We ran r²SCAN+rVV10 on NF₃ at the θ-TaN(0001) surface, fully NH-terminated on the next N sites (associative (non-dissociative) adsorption at 1.12 nm⁻²) (remark: an idealized termination; at best metastable, as a reacted form is lower in r2SCAN+rVV10) and found that its Bader charge on the adsorbate (net, positive for electron loss) is -0.02 e and its change in work function on adsorption (ΔΦ) is -0.11 eV.
We ran transition-state theory with Eckart tunneling on PBE0-D3(BJ)//ωB97X-D3(BJ) on the ligand-exchange pathway from HfI₄ + TiCl₄ to HfClI₃ + TiCl₃I in the gas phase (remark: not checked against measurements; a lower saddle may exist; overstated, as the saddle lies below the reactants) and found that its log₁₀[k∞(100 °C)/(cm³ molec⁻¹ s⁻¹)] is -13.7, its log₁₀[k∞(200 °C)/(cm³ molec⁻¹ s⁻¹)] is -14.0, its log₁₀[k∞(300 °C)/(cm³ molec⁻¹ s⁻¹)] is -14.2 and its log₁₀[k∞(400 °C)/(cm³ molec⁻¹ s⁻¹)] is -14.3.
We ran DFT-r2SCAN on Cr solute at the Σ13 (510)/[001] symmetrical tilt grain boundary of bcc Mo (Mo substitutional site, 1.3 Å off the boundary plane, 1 solute/0.76 nm²) (remark: this method missed its lab check) and found that its E_seg vs. substitutional solute in bulk Mo (E_seg < 0: segregation favored) is -0.48 eV.
We ran LAK on r²SCAN geometries on a Ga atom (bonded to 4 O; 2.90 Å from the defect) at an O vacancy (charge +2; the missing O was bonded to 1 In and 2 Ga; nearest metals In at 2.4 Å, Ga at 2.9 Å, In at 3.3 Å, Ga at 3.4 Å and Ga at 3.5 Å) in a-In-Ga-O (cation ratio In:Ga = 1:1) (remark: such values missed their lab check; a learned potential made the glass; includes a lasting rearrangement of the glass) and found that its nuclear quadrupole coupling constant C_Q of ⁷¹Ga is 26.3 MHz.
When the silyl-transfer reaction CrO₂Cl₂ + Si₂Cl₆ → CrO₂(SiCl₃)Cl + SiCl₄ in the gas phase is calculated with transition-state theory with Eckart tunneling on PBE0-D3(BJ)//ωB97X-D3(BJ) (remark: not checked against measurements), the log₁₀[k∞(100 °C)/(cm³ molec⁻¹ s⁻¹)] is -45.5, the log₁₀[k∞(200 °C)/(cm³ molec⁻¹ s⁻¹)] is -39.2, the log₁₀[k∞(300 °C)/(cm³ molec⁻¹ s⁻¹)] is -35.0 and the log₁₀[k∞(400 °C)/(cm³ molec⁻¹ s⁻¹)] is -32.1.
We ran PBEsol on HSE06 geometries on a beryllium-on-aluminum substitution complexed with a germanium-on-aluminum substitution (BeAl–GeAl) in wurtzite AlN (charge -1, spin 1/2, about Cs symmetry, nucleus: Al with 4 N at 1.89 to 1.90 Å, 5.19 Å from the atom with the most spin, mean of 2 alike) (remark: this charge is never the stable one) and found that its ²⁷Al quadrupolar coupling constant is 1.76 MHz and its spin density integrated over the atom's Voronoi cell is 0.005 electrons.
When aqueous-phase [Mn(C₂H₅NO₂)(OH)(H₂O)₄]2+ (octahedral, quintet, ligand bound by 1 carboxyl O, protonated at amine N; ligand, in any protonation state: glycinate) is calculated with ωB97M-V/SMD//B3LYP-D4 with 12 explicit outer waters, the combined IAO charge of all outer-sphere H2O molecules is 0.54 e.
We ran G0W0@ωB97X-D3(BJ)//ωB97X-D3(BJ) on gaseous Sn(OH)(iPr-amd) (name: (N,N'-diisopropylacetamidinato)(hydroxo)tin) (remark: not checked against measurements) and found that its ionization energy of occupied level 8, counted from the highest, degenerate levels grouped is 12.9 eV, its ionization energy of occupied level 9, counted from the highest, degenerate levels grouped is 13.1 eV, its ionization energy of occupied level 10, counted from the highest, degenerate levels grouped is 13.8 eV, its ionization energy of occupied level 11, counted from the highest, degenerate levels grouped is 14.4 eV, its ionization energy of occupied level 12, counted from the highest, degenerate levels grouped is 14.9 eV and its ionization energy of occupied level 13, counted from the highest, degenerate levels grouped is 15.3 eV.
We ran DFT-r2SCAN on Ge_W in a-WSi₂ (unweighted average over sites) (remark: a learned potential made the glass) and found that its QB(Ge) is -0.24 e, its Bader volume of Ge is 16.1 Å³, its local magnetic moment of Ge is 0 Bohr magnetons and its NN distance around Ge is 2.42 angstrom.
We ran PBE0-D3(BJ)//ωB97X-D3(BJ) on gaseous CdO (name: cadmium monoxide) (remark: not checked against measurements; the neutral has a lower form; this method's vertical and adiabatic electronic energies are in an impossible order, so at least one is poor) and found that its electron affinity (adiabatic) is 2.02 eV.
When Rh(Me-amd)(CO)₂(g) + O(g) → Rh(CH₃NC(CH₃)NCH₂)(CO)₂(g) + OH(g) (Me-amd: N,N'-dimethylacetamidinate) is calculated with transition-state theory with Eckart tunneling on ωB97M-V//ωB97X-D3(BJ) (remark: not checked against measurements; in ωB97M-V at 300 °C it's limited by collisions, so only an upper bound; overstated, as the saddle lies below the reactants; the pair may be trapped as a complex), the log10 of the reaction efficiency k/k_coll at 100 °C in the high-pressure limit is 0.0, the log10 of the reaction efficiency k/k_coll at 200 °C in the high-pressure limit is -0.1, the log10 of the reaction efficiency k/k_coll at 300 °C in the high-pressure limit is -0.2 and the log10 of the reaction efficiency k/k_coll at 400 °C in the high-pressure limit is -0.5.
When the reaction N-H* + Mg(EtCp)2 → N-Mg(EtCp)* + EtCpH (first ligand exchange) on β-Si3N4(0001) with 6.0 NH2 and 6.0 NH per nm² (1.50 nm² cell) is calculated with HSE06-D3(BJ)//r²SCAN+rVV10 with a ωB97M-V cluster correction (remark: not checked against measurements), the reaction energy with reactants and products at infinite separation is -0.11 eV and the ΔE (separated reactants → adsorbed products, before desorption) is -0.06 eV.
We ran r²SCAN+rVV10 on the ligand transfer F* + CH3COCl → Cl* + CH3COF, which hands Cl to a top Ga atom (originally bonded to 3 F and 2 O) on fluorinated beta-Ga₂O₃(010), 11.6 F/nm² (lateral cell area of 1.37 nm²) (remark: the saddle covers only part of the step; the surface is metastable, as it has a lower form) and found that its zero-point vibrational energy correction to the barrier from the adsorbed state is -0.04 eV and its ZPE(TS) − ZPE(separated reactants) is 0.01 eV.
We ran DFT-HSE06 on a Ga vacancy near the SiO₂ interface on both polar faces of GaN (3.3 Å deep in GaN from interface 1, the Ga-polar (0001) face of GaN in contact with SiO₂, 4-fold N coordinated) (remark: one site in one model; the defect moves or rebonds away from this site; this method missed its lab check; includes rebonding) and found that its configuration-coordinate difference ΔQ between the +2 and 0 charge states is 12.3 amu^½ Å.
We ran ωB97X-D3(BJ) on the gas-phase formation of InI₃ and HF from InFI₂ and HI by protonolysis and found that its entropy of reaction at 298 K and 1 bar is -19.3 J/(mol K) and its reaction zero-point energy change ΔE_ZPE is 7.2 kJ mol⁻¹.
We ran LAK on r²SCAN geometries on an O atom (bonded to 3 In and 1 Zn; 2.84 Å from the defect) at an O vacancy holding one H (charge -1; as H on metal; the missing O was bonded to 4 In; nearest metals In at 1.7 Å, In at 1.8 Å, In at 2.2 Å, In at 2.4 Å and Zn at 3.2 Å) in In-Ga-Zn oxide (amorphous, 5:1:3 metal atomic ratio) (remark: such values missed their lab check; a learned potential made the glass; it may ionize in a larger cell; metals trap two of the electrons, and in HSE06 such forms are almost never as stable as charge +1) and found that its ¹⁷O quadrupolar coupling constant C_Q is 2.41 MHz.